{"formula": "HfTiN2", "sg": "C2/m", "xc": "PET-OMAD-S (machine-learned potential)", "Voigt–Reuss–Hill shear modulus [GPa]": 152.5, "aggregate Young's modulus Y (VRH) [GPa]": 382.9, "Poisson's ratio (Hill)": 0.255}
{"formula": "wollastonite (CaSiO3)", "sg": "P-1", "case": "indium-for-silicon substitution (site 2 of 3), 1 of 6 replaced", "xc": "PBEsol", "cell spin magnetic moment [μ_B]": 1, "largest single-site spin moment (m_max) [μ_B]": 0.133}